Calculated properties

Hf$_6$TiMoC$_6$N$_2$ (Imm2)
functional: TPSS
remark: doubtful: it includes the strain energy of another functional's geometry
mixing energy relative to Hf$_3$MoC$_3$N and Hf$_3$TiC$_3$N in the Amm2 structure: 0.494 meV atom⁻¹